First-principles data

orthorhombic MnCrO4 in Cmcm / spin-polarised G0W0 from r2SCAN / lowest empty d level relative to the conduction band minimum (G0W0 on top of r²SCAN) 0.00 eV
Li2CrVO4 in C2/m, start: r²SCAN / spin-polarised G0W0 from r2SCAN / lowest empty d level relative to the conduction band minimum (G0W0 on top of r²SCAN) 0.00 eV
orthorhombic CrSCl in Pmmn, start: r²SCAN / spin-polarised G0W0 from r2SCAN / lowest empty d level relative to the conduction band minimum (G0W0 on top of r²SCAN) 0.00 eV
cubic perovskite AgNiF3 in Pm-3m, start: r²SCAN / spin-polarised G0W0 from r2SCAN / lowest empty d level relative to the conduction band minimum (G0W0 on top of r²SCAN) 2.70 eV
α-Sr2CrO4 in I4/mmm, start: r²SCAN / spin-polarised G0W0 from r2SCAN / lowest empty d level relative to the conduction band minimum (G0W0 on top of r²SCAN) 0.00 eV
rhombohedral Cu2O3 in R-3c, start: r²SCAN / spin-polarised G0W0 from r2SCAN / lowest empty d level relative to the conduction band minimum (G0W0 on top of r²SCAN) 0.00 eV
spinel MnFe2O4, start: r²SCAN / spin-polarised G0W0 from r2SCAN / lowest empty d level relative to the conduction band minimum (G0W0 on top of r²SCAN) 0.00 eV
MnSb2O6 in P-31m, start: r²SCAN / spin-polarised G0W0 from r2SCAN / lowest empty d level relative to the conduction band minimum (G0W0 on top of r²SCAN) 2.97 eV